First-principles data

[harmonic transition-state theory on optB88-vdW//rev-vdW-DF2] reaction SiH3N(CH3)2* → N(CH3)2* + SiH3* on Si-terminated MnP-type RhSi(011) (axes b < a < c) precovered with 10.1 F per nm², supercell area of 1.58 nm² (remark: the same calculation in rev-vdW-DF2 missed its lab check on clean surfaces' barriers; the surface itself rearranges; the layer rearranges into a lower form than its reference; it may split as it lands; the layer has a lower arrangement that the search missed; the barrier may be far too high, as the path may not begin at the reactant's lowest pose; counts from the reactant's rearranged layer; the top may be too high, as its layer is in a higher form than the reactant's; may include a further rebuilding of the surface; only an estimate, as no saddle converged; may be too fast, as any rise to the separated fragments isn't counted; further bonds break past the saddle): log10 k_f(200 °C) in s⁻¹ = 8.6, log10 k_f(300 °C) in s⁻¹ = 9.1, log10 k_f(400 °C) in s⁻¹ = 9.5
[RPBE//r2SCAN+rVV10] N-covered Al(100) at a coverage of 0.8 N atoms/nm², starting from the clean surface, reaction N(g) → N(surface), 1.27 nm² supercell (remark: r2SCAN+rVV10 missed its lab check; a rebuilt layer, which a real surface needn't reach): average ΔE of reaction over the coverage range from zero to the present coverage = -5.53 eV
[RPBE] a Ga dangling bond (backed by two As and one O) near the interface of Al2O3 on cation-terminated In0.5Ga0.5As(001), 0.5 Å into the In0.5Ga0.5As from interface 1, the upper cation-terminated (001) face of In0.5Ga0.5As against Al2O3, total charge 0, reaction: Ga-H + H′2 → Ga-H′ + HH′ (remark: one path at one site in one model; not checked against measurements): E_a (forward) = 1.17 eV, reverse barrier = 1.24 eV, reaction energy, ΔE = -0.07 eV
[BEEF-vdW on rescaled rev-vdW-DF2 geometries] substitutional S at the Si site 0.4 Å below the Sc-terminated ScSi(010) surface, axis convention c < a < b, S does not stay on the substitutional site (remark: the same calculation in rev-vdW-DF2 missed its lab check on pure metals): E_sub (S from H2S(g) − H2(g), Si to Si(s)) = -1.73 eV
[HSE06 ΔSCF on r2SCAN+rVV10 geometries] amorphous SiO2 with 4.1 Si-CH3 per nm², N atom (bonded to O and Si of the surface) of adsorbed atomic N, coverage 0.69 per nm² (remark: its lab check passed, but had no case like this; one small patch, and a learned potential made the glass; at best metastable, as a reacted form is lower; a bond of the surface opens; less sure, as electrons probably drifted into a level that the hole pulls down; about the mean of a spin-split line): BE(N 1s) relative to E_vac of the surface prior to adsorption (single-line experimental calibration) = 404.94 eV
[r2SCAN with half a core hole] amorphous InGaZnO4 cooled from the melt at 3 K/ps, O atom (neighbours Ga at 1.93 Å (which has 5 O), Ga at 1.99 Å (5 O), In at 2.26 Å (6 O), In at 2.27 Å (6 O); 1.67 Å from the defect) at an O vacancy (charge +2; the missing O was bonded to 3 Ga; nearest metals Ga at 1.6 Å, Ga at 2.1 Å, Ga at 2.7 Å, Ga at 2.7 Å and In at 3.2 Å), 1 eV line broadening, absolute energy scale set by the measured peak of ZnO (remark: such values missed their lab check; a learned potential made the glass; includes a lasting rearrangement of the glass): oxygen K-edge photoabsorption onset (defined by σ reaching 0.25 Mb) = 532.14 eV, intensity-weighted mean energy of the O K-edge absorption (528–548 eV) = 539.16 eV, energy position of peak 1 of 2 in the O K-edge X-ray absorption near-edge structure = 534.0 eV, O K-edge XAS peak position (peak 2 of 2) = 540.9 eV
[r2SCAN on HSE06 geometries] HfZrO4 (space group Pc), Ga on Hf's site next to N on O's site, polar orthorhombic phase, Hf and Zr in alternate (001) planes, charge -1, spin 1/2, on the O site with 2 Hf and 1 Zr at a mean 2.11 Å, about C1 symmetry, nucleus: N with 1 Ga at 1.95 Å, 1 Hf at 2.22 Å and 1 Zr at 2.25 Å, part of the defect and with the most spin (remark: this charge is never the stable one; in a test radical the isotropic part was over 25% off the all-electron value): isotropic part of the nitrogen-14 hyperfine tensor = 50.5 MHz, axial part b of the ¹⁴N hyperfine interaction (A∥ = a_iso + 2b) = 38.5 MHz
[r2SCAN+rVV10] ZnEt2 adsorbed on fluorinated α-Al2O3(0001), with 5.1 terminal F and 5.1 bridging F per nm², not dissociated, surface concentration 0.73E14 cm-2 (remark: at best metastable, as a reacted form is lower in r2SCAN+rVV10; a bond of the surface opens): shortest interfacial C-Al bond, adsorbate C to substrate Al = 2.04 Å, largest adsorption-induced change in Zn-C bond length = 0.223 Å, maximum change in C–C bond length upon adsorption = 0.012 Å, largest adsorption-induced change in C-H bond length = 0.010 Å
[DFT (LDA)] perovskite-type PbTiO3 in which zirconium replaces 4 of the titanium atoms in 8 formula units, one quasi-random structure, cell and atomic positions fully optimized (remark: not checked against measurements): energy with respect to 0.5 PbTiO3 + 0.5 PbZrO3 in their perovskite phases = 60.6 meV per formula unit
[DFT-r2SCAN] calcium fluoride (space group Fm-3m), La-Na pair (La_Ca–Na_Ca), charge 0, atom: F with 3 Ca at 2.40 Å and 1 La at 2.41 Å, 2.4 Å from the defect: net Bader charge on F in the ground state = -0.84 e, F Bader charge variation ΔQ with respect to the perfect lattice = 0.01 e
[PBEsol ΔSCF on HSE06 geometries] Al0.25Ga0.75N capped with Si3N4 on its polar surfaces, N atom (bonded to 2 Al at 1.76 to 1.83 Å and 1 Ga at 1.89 Å; 2.8 Å from the defect's centre; 1.2 Å into the Al0.25Ga0.75N from the interface at the N face (000-1) of Al0.25Ga0.75N) at an N vacancy (charge +3; 3.3 Å into the Al0.25Ga0.75N from the interface at the N face (000-1) of Al0.25Ga0.75N) in a stack (remark: atoms' shifts narrowly missed their lab check; one small model of the interface): screening part of the defect-induced N 1s core-level shift (same atom, with vs. without the defect) = -0.11 eV
[HSE06+rVV10 on r2SCAN+rVV10 geometries] one Sc atom on free-standing monolayer 1T-PtSe2 with two Se vacancies, one in each face and as close as they can be (remark: not checked against measurements; may not be converged; leaving the opening costs more; a lower state that displaces an atom of the sheet isn't counted): trans-sheet penetration energy barrier measured from the deepest adsorption or binding site = 0.60 eV
[LAK on r2SCAN geometries] amorphous In-Ga-Zn oxide (In:Ga:Zn = 1:1:2), Zn atom (bonded to 4 O; 2.80 Å from the defect) at interstitial H (charge +1; as a hydroxyl; nearest metals Zn at 2.4 Å, Zn at 2.4 Å, Zn at 2.5 Å, In at 2.7 Å and Zn at 2.8 Å) (remark: such values missed their lab check; a learned potential made the glass; includes a lasting rearrangement of the glass; the sign means little, as η is near 1): ⁶⁷Zn C_Q = -15.9 MHz
[optB86b-vdW on r2SCAN geometries] Nb4N3 (space group I4/mmm), Y dissolved, element-rich limits at μ_i = μ_i(pure element) or where a vacancy formation energy reaches zero, other compounds neglected (remark: the same calculation in r2SCAN missed its lab check): Nb-rich equilibrium activation enthalpy of diffusion via V_Nb, with its most stable site as the zero of energy = 5.86 eV, equilibrium activation energy Q for diffusion via Nb vacancies in the N-rich limit, measured from its lowest-energy site = 3.85 eV
[DFT-r2SCAN] amorphous indium-gallium oxide (1:5 In:Ga), O atom (bonded to 1 In and 2 Ga; 3.44 Å from the defect) at interstitial H (charge -1; as H on metal; nearest metals Ga at 1.6 Å, Ga at 1.7 Å, Ga at 2.7 Å, Ga at 3.1 Å and Ga at 3.1 Å) (remark: such values missed their lab check; a learned potential made the glass; usually not the lowest form at this charge): ¹⁷O NMR quadrupolar coupling parameter C_Q = 6.03 MHz, η_Q = 0.32
[r2SCAN+rVV10 with HSE06 band edges] BiSbTe3 (space group P2/m), substitutional P on the Sb site (P_Sb), ordered structure, atoms exchanged with the bulk elements (remark: an unsure finite-size correction; not checked against measurements): defect formation energy at mid-gap = 1.00 eV, q minimizing the formation energy E_f(q) at E_F = E_g/2 above the VBM = 0.00 e
[RPBE] Pt_4/TiC(100) (clean surface), putative global minimum, unreacted with the surface (remark: the same calculation in r2SCAN+rVV10 missed its lab check): E_b = [n E_adatom/slab − E_cluster/slab − (n − 1) E_slab]/n = 0.41 eV, detachment energy of one atom to an isolated adatom = 0.54 eV, E_form per atom (vs. bulk metal) = 0.48 eV, energy released per atom on forming the adsorbed cluster from free gas-phase atoms (positive if exothermic) = 4.35 eV, energy cost of dividing into two surface-bound clusters with 2 and 2 atoms = 0.79 eV
[LC-ωPBE-D3(BJ)/SMD//B3LYP-D4 with no outer waters] the aqueous equilibrium [Au(CH3N5)(OH)(H2O)2]²⁺ + CH2N5⁻ ⇌ [Au(CH3N5)2(OH)2]⁺ + H2O, ligand, in any protonation state: 5-aminotetrazolate (remark: the same calculation in ωB97M-V/SMD missed its lab check; the method's mean absolute error on like measurements is 10.4 log units): base-10 logarithm of the binding constant K at 25 °C = 27.0
[r2SCAN ΔSCF] amorphous indium-gallium oxide (2:1 In:Ga), O atom (neighbours Ga at 1.84 Å (which has 4 O), In at 2.18 Å (6 O), In at 2.20 Å (5 O); 2.19 Å from the defect) at an O vacancy (charge +2; the missing O was bonded to 2 In and 1 Ga; nearest metals In at 2.0 Å, In at 2.1 Å, Ga at 2.4 Å, In at 2.9 Å and Ga at 3.4 Å) (remark: not checked against measurements; a learned potential made the glass; includes a lasting rearrangement of the glass; without the cell's charged background, about 0.2 eV higher per unit of positive charge): O 1s core-level binding energy shift relative to the O average in the defect-free film = 0.22 eV
[LAK on r2SCAN geometries] amorphous multicomponent oxide with In, Ga and Zn cations in a mole ratio of 3:2:1, O atom (bonded to 3 In and 1 Ga at 1.85 to 2.41 Å), defect-free, melt-quenched sample 4 (remark: such values missed their lab check; a learned potential made the glass): ¹⁷O NMR quadrupolar coupling parameter C_Q = 2.38 MHz
[rev-vdW-DF2] dissociation of adsorbed SiH4 into adsorbed SiH3 and H on F-precovered Rh(111) (11.9 F atoms per nm²), supercell area of 1.01 nm² (remark: this method missed its lab check on clean surfaces' barriers; an adsorbed state may be short-lived): activation barrier for the back reaction starting from separately adsorbed products = 0.04 eV
[ωB97M-V//r2SCAN+rVV10] HfOF2 in the amorphous phase, reaction HfH* + 3 F* → Hf vacancy + HfHF3(g) at a top Hf atom (originally bonded to 6 F), 1.39 nm² supercell (remark: not checked against measurements; one site of one small amorphous model): etch product desorption energy = 2.90 eV
[PBEsol ΔSCF on r2SCAN geometries] cubic yttria, Ge-Ge pair (Ge_Y–Ge_Y), charge -2, on the Y site with 6 O at 2.25 to 2.33 Å and the Y site with 6 O at 2.28 Å, atom: O with 1 Ge at 1.86 Å and 2 Y at 2.18 to 2.44 Å, 1.9 Å from the defect (remark: such values missed their lab check): O 1s binding energy shift with respect to the pristine bulk = -0.88 eV
[r2SCAN+rVV10] glassy TiO2, reaction Ti-O + CH3OH → Ti-OCH3 + H-O of one molecule with one Ti-O bond, at a single Ti–O bond (length 1.93 Å) picked for a low-lying product, the Ti attacked having 5 O bonded and the O leaving having 2 Ti, angled 155° to the bond, TS (remark: a learned potential made the glass; other bonds change too; the attacked bond doesn't fully break): ν_imag (rest of the glass frozen) = 887 cm-1, distance between the attacked Ti and the leaving O = 2.12 Å, Ti–O distance (attacked atom to the molecule's O) = 2.12 Å, internuclear distance r from the transferred H to the O of the attacking molecule = 1.18 Å, distance of the transferred hydrogen atom from the leaving oxygen atom = 1.27 Å